Simulation summary

- tetragonal FeSrP (P4/nmm, tetragonal): r²SCAN+rVV10 (remark: metallic, and in good metals electrons carry most of the heat) K/μ 1.43, longitudinal sound velocity v_L 4.21 km/s, transverse acoustic velocity 2.54 km/s, Debye sound velocity v_D 2.80 km/s, Debye temperature 295 K, minimal lattice thermal conductivity (k_min) 0.65 W m⁻¹ K⁻¹
- CoRhAs2 (P21/m): DFT-r2SCAN distance between the nearest cobalt and arsenic atoms 2.30 Å, distance between the nearest rhodium and arsenic atoms 2.45 Å